Computed values

Within MACE-MPA-0 (machine-learned potential), monoclinic zirconium dioxide is found to have a formation energy of -3.53 eV atom⁻¹. Experiment gives it a formation enthalpy of -263.04 kcal/mol (α, monoclinic, single crystal, 298.15 K).
B3N2P (space group Imm2) was studied in revPBE (remark: doubtful: it includes the strain energy of another functional's geometry), where its formation energy equals -0.41 eV atom⁻¹.
HfTaSi (space group Ima2) was studied in LAK (remark: doubtful: it includes the strain energy of another functional's geometry), where its formation energy equals -0.64 eV atom⁻¹.
Na3AlCSe (space group Ima2) was studied in PBE+D3 (remark: doubtful: it includes the strain energy of another functional's geometry), where its formation energy equals -0.24 eV atom⁻¹.
zinc germanium arsenide (ZnGeAs2) (space group R3m) was studied in r2SCAN+D3(BJ) (remark: doubtful: it includes the strain energy of another functional's geometry), where its formation energy equals -0.13 eV atom⁻¹. In experiments on ZnGeAs2 (I-42d), the formation enthalpy is -73.2 kJ/mol, or -0.19 eV/atom.
Within r2SCAN, Na2KInF6 (space group Fm-3m) is found to have a formation energy of -2.74 eV atom⁻¹.
Tl12NFBr8 (space group P4/m) was studied in r2SCAN (remark: doubtful: it includes the strain energy of another functional's geometry), where its formation energy equals -0.85 eV atom⁻¹.
Within PBE, cubic perovskite cesium germanium trichloride is found to have a formation energy of -1.36 eV atom⁻¹.
Within PBE, Sc5Cr2B2C5 (space group Cmmm) is found to have a formation energy of -0.33 eV atom⁻¹.
ordered Ge0.5Si4.5C2 (space group Cm) was studied in PBEsol, where its formation energy equals 0.18 eV atom⁻¹.
Within PBE, HfTa2Nb2N5 (space group I4mm) (remark: doubtful: it includes the strain energy of another functional's geometry) is found to have a formation energy of -1.18 eV atom⁻¹.
ferroelectric orthorhombic hafnia was studied in LAK (remark: doubtful: it includes the strain energy of another functional's geometry), where its formation energy equals -3.92 eV atom⁻¹. As measured, HfO2 (monoclinic, P21/c) has a formation enthalpy of -1144.7 kJ/mol (298 K).